1. reaction Ru(tmm)(CO)3* → Ru(CO)3* + tmm* on Ru(0001) precovered with 10.1 O per nm², 1.59 nm² cell, tmm: trimethylenemethane: rev-vdW-DF2 (remark: the barrier may be far too high, as the path may not begin at the reactant's lowest pose; DFT didn't follow the whole path) Ru-C distance in the transition state (breaking bond) 3.32 Å, magnitude of the transition state's imaginary frequency (rigid slab) 21 cm-1, net Bader charge on the adsorbate in the transition state 0.06 e, zero-point correction to the forward barrier -0.07 eV